SnGe2Te3 (#156), neutral vacancy on the germanium sublattice (site 2 of 2), 24-atom cell, chemical potentials of the pure elements
functional: r2SCAN+rVV10
remark: doubtful
E_f: 0.13 eV

ZrGe5N8 (#82), neutral vacancy on the germanium sublattice (site 2 of 2), 28-atom cell, chemical potentials of the pure elements
functional: hybrid DFT (HSE06)
remark: doubtful: it includes the strain energy of another functional's geometry
E_f: 6.39 eV

intermetallic Sc2CrPt9 (#123), neutral platinum antisite on the scandium site, 24-atom cell, chemical potentials of the pure elements
functional: r2SCAN+rVV10
remark: doubtful: it includes the strain energy of another functional's geometry
E_f: 4.58 eV

Cs2Se2O5 (P1), neutral O vacancy (site 4 of 5), 27-atom cell, from the pure elements
functional: DFT (r2SCAN)
remark: doubtful: it includes the strain energy of another functional's geometry
E_f: 2.34 eV